DFT results

| compound | system | method | remark | result |
|---|---|---|---|---|
| fcc Cu Σ9 (114)[1-10] symmetrical tilt grain boundary with Co impurity | one solute atom per 1.08 nm² | DFT (r2SCAN) | only its sign was checked against measurements | Rice-Wang embrittlement energy per solute atom, signed negative for embrittlers and positive for cohesion enhancers, solute at its lowest-energy site on either fracture surface 0.06 eV; change in ideal work of separation per area, solute in its most stable free-surface site on either side 0.01 J m-2 |
| (0001) face of 4H-SiC with one hydrogen atom bonded to every surface silicon atom | etch step (*C)3SiH + H2O(g) → (*C)2SiH(OH) + *CH (H2O breaking the Si-C back bond), 0.98 nm² cell | HSE06-D3(BJ)//r²SCAN+rVV10 | r2SCAN+rVV10 missed its lab check on barriers; on the hexagonally stacked one of this polytype's two terraces | ΔE‡ relative to the adsorbed reactants 2.34 eV; saddle-point energy relative to the separated-reactant asymptote 2.23 eV; Ea,rev 1.27 eV; effective activation energy Ea,eff (greatest rise from any state to any later state) 2.34 eV |
| reaction Ru(tmm)(CO)* → Ru(CO)* + tmm* on Al-terminated RuAl(100) | tmm: trimethylenemethane | rev-vdW-DF2 | DFT didn't follow the whole path; an earlier saddle may be higher | dTS(Ru-C), breaking bond 4.03 angstrom; modulus of the imaginary harmonic frequency of the transition structure on a rigid slab 39 cm^-1; net charge on the adsorbate at the saddle point (Bader partitioning) -3.16 e; ZPE correction to the forward barrier -0.04 eV |
| aqueous-phase [Cr(CH3N5)(OH)(H2O)4]2+ | octahedral, quartet, ligand bound by 1 ring N, protonated at ring N; ligand, in any protonation state: 5-aminotetrazolate | B3LYP-D4/C-PCM with 12 explicit outer waters | - | average distance from chromium to the nitrogen donor in the ligand's ring 2.054 angstrom; mean bond length ⟨Cr–OH⟩ 1.908 angstrom; average Cr–Ow bond distance 2.028 angstrom; number of solute–H···OH₂ hydrogen bonds to the outer waters 9; number of HOH···solute hydrogen bonds from the outer waters 2 |